## Gd2La2Si2O7S3 (No. 141)
HSE06 hybrid DFT results
computed smallest direct gap: 3.73 eV